| Formula | Space group | Functional | Result |
|---|---|---|---|
| calcium oxide CaO2 | No. 205 | DD-RSH-CAM | theoretical electronic band gap 8.40 eV |
| KBa2SiO4F | I4/mcm | G₀W₀@r2SCAN (with r2SCAN's spin-orbit coupling added) | theoretical spin-orbit-corrected G0W0 minimum direct gap 7.41 eV; theoretical difference between the direct and fundamental band gaps (G0W0+SOC) 0.32 eV |